PBEsol gives Pd on the Rh site (PdRh) in K₄O₅Rh in I4, no. 79 (1 in 4) (remark: doubtful: the moment doesn't fit the electron count, so bands are partly filled on this k-mesh) a total magnetization of the cell of 10.9 Bohr magnetons and a maximum spin magnetic moment on a single atom of 1.172 Bohr magnetons.
HSE06 gives a neutral missing P atom (VP) (site 1 of 5) in As₂Ga₆InP₅ in R3m, no. 160 (42-atom cell) (remark: doubtful) a total magnetization of the cell of 0.500 Bohr magnetons and a maximum spin magnetic moment on a single atom of 0.056 Bohr magnetons.
r2SCAN gives Fe on the Sn site (FeSn) in S₂Sn in Fd3̄m, no. 227 (6.25% Fe) a total magnetization of the cell of 2 Bohr magnetons and a maximum spin magnetic moment on a single atom of 2.123 Bohr magnetons.
r2SCAN+D3(BJ) predicts that P substituting for Se in K2SnSeTe in P-1 (1 in 6) (remark: doubtful: the moment doesn't fit the electron count, so bands are partly filled on this k-mesh) has a total magnetization of the cell of 0.739 Bohr magnetons and a maximum spin magnetic moment on a single atom of 0.066 Bohr magnetons.